formula  symmetry  case  theory  result
ordered Sn₀.₅Si₀.₅O₂  No. 82  -  GAM  volume 18.4 Å³ per atom
GePb₉  No. 160  -  HSE06  formation energy 0.26 eV per atom
Y₃AuNiCuAl₃  No. 174  -  MS2  density of states within about 0.2 eV of the Fermi level 0.704 states/eV per atom
aluminum vanadium oxide (AlVO₄)  No. 216  at 6 GPa  HSE06  volume 19.8 Å³ per atom